Computed values

tetragonal rubidium rhenium oxide (Rb3ReO4) (space group I-42m), at the lattice parameters of Cs3ReO4
functional: r2SCAN+D3(BJ)
static ε_r: 13.0

Li2RbPSe4 (space group I-42m)
functional: r2SCAN meta-GGA
static ε_r: 7.4

orthorhombic zinc cadmium bromide (ZnCdBr4) (space group P2221)
functional: r2SCAN meta-GGA
static ε_r: 5.9

Cs3Au2Cl (space group P4/mmm)
functional: r2SCAN meta-GGA
static ε_r: 8.2

orthorhombic Ga5N3O3 (space group Pmm2)
functional: GGA-PBEsol
static ε_r: 9.7

LuMoO4Cl (space group P-1), -1% biaxial strain in the (001) plane
functional: r2SCAN meta-GGA
static ε_r: 8.9

half-Heusler ZrNiGe
functional: SG4
remark: doubtful
static ε_r: 25.2

orthorhombic calcium tantalum nitride (Ca3TaN3) (space group Cmcm)
functional: GGA-PBEsol
remark: doubtful
static ε_r: 20.4

orthorhombic magnesium cadmium oxide (Mg3CdO4) (space group Cmmm)
functional: GGA-PBEsol
static ε_r: 14.4

orthorhombic BeZn3SeTe2S (space group Pmm2)
functional: r2SCAN+D3(BJ)
static ε_r: 9.5

Sc2PbSnO6 (space group R3)
functional: GGA-PBEsol
static ε_r: 23.0

hexagonal RbCaCO3F (space group P-6m2), at the lattice parameters of RbSrCO3F
functional: r2SCAN+D3(BJ)
static ε_r: 10.3

rhombohedral Ti2Ge3C5 (space group R3m)
functional: GGA-PBEsol
static ε_r: 17.7

triclinic Ag2TaAsO6 (space group P-1)
functional: r2SCAN meta-GGA
static ε_r: 12.9

monoclinic strontium metatantalate (space group C2/m)
functional: r2SCAN meta-GGA
static ε_r: 12.2
measured: SrTa2O6 (phase not stated): static permittivity 110

orthorhombic barium lanthanum copper selenide (BaLaCuSe3) (space group Cmcm)
functional: GGA-PBEsol
static ε_r: 15.3

rock-salt CaO (space group Fm-3m), +3.6% shear strain between [110] and [001]
functional: r2SCAN meta-GGA
static ε_r: 14.1
measured: unstrained CaO (Fm-3m): static permittivity 11.8 (ceramic, at 1 MHz)

monoclinic Mg2Zn2STe2Se (space group Pm)
functional: r2SCAN meta-GGA
static ε_r: 8.8

orthorhombic cesium magnesium gold telluride (CsMgAuTe2) (space group Cmme)
functional: r2SCAN meta-GGA
static ε_r: 9.3

orthorhombic AgCu2PS4 (space group Pmn21), uniaxially strained by +2.4% along [010]
functional: r2SCAN meta-GGA
static ε_r: 9.6

monoclinic sodium lithium strontium telluride (NaLi3Sr2Te4) (space group Cm)
functional: r2SCAN meta-GGA
static ε_r: 9.4

Zn3HgW2O8 (space group P1), +2.4% uniaxial strain along [001], other dimensions held
functional: GGA-PBEsol
static ε_r: 21.0

orthorhombic barium stannate (space group Cmcm)
functional: r2SCAN meta-GGA
static ε_r: 13.5
measured: BaSnO3 (Pm-3m): static permittivity 18 (298 K, at 2.5 MHz)

layered lithium niobite, under biaxial strain of +2% in the (10-10) plane, other dimensions fixed
functional: SOGGA
static ε_r: 16.0

monoclinic GaAl3PAs3 (space group Cm), (010) plane strained biaxially by -1.5%
functional: GGA-PBEsol
static ε_r: 11.9

MgZn5S2Se4 (space group Cm)
functional: GGA-PBEsol
static ε_r: 9.3

monoclinic Cs2GeSeTe (space group P21/m)
functional: GGA-PBEsol
remark: doubtful
static ε_r: 11.0

β-boron oxide
functional: r2SCAN meta-GGA
static ε_r: 6.2
measured: B2O3 (amorphous): static permittivity 3.2 (trace sodium oxide impurity)

tetragonal Cd2ZnS2Te (space group I-4m2)
functional: GGA-PBEsol
remark: doubtful
static ε_r: 11.7

cubic calcium metasilicate perovskite (space group Pm-3m), under biaxial strain of +4.5% in the (110) plane, other dimensions fixed
functional: GGA-PBEsol
remark: doubtful: two programs disagree under PBEsol
static ε_r: 56.4
measured: unstrained CaSiO3 (wollastonite, P-1): static permittivity 6

tetragonal titanium tin oxide (TiSnO4) (space group I41md)
functional: r2SCAN+D3(BJ)-ATM
static ε_r: 82.7

RbAgC2 (space group P4/mmm)
functional: r2SCAN meta-GGA
static ε_r: 5.6